{"compound": "S in place of one Al atom in the top plane of the Al-terminated NiAl(100) surface", "method": "r²SCAN+rVV10 on rescaled rev-vdW-DF2 geometries", "remark": "the same calculation in rev-vdW-DF2 missed its lab check on pure metals; metastable, as the impurity lies over 1 eV lower away from the site", "energy of the impurity at this site relative to the same kind of site 5.7 Å deep (negative means more stable here) [eV]": -2.62}
{"compound": "Pt", "space_group": "Fm-3m", "system": "Ti substituting for Pt at the (111) coherent twin boundary", "method": "r²SCAN", "remark": "not checked against measurements; the reference site may not be converged", "segregation energy at the site closest to the fault plane (negative = bound) [eV]": 0.005, "minimum segregation energy among sites near the fault, negative if attractive [eV]": -0.036}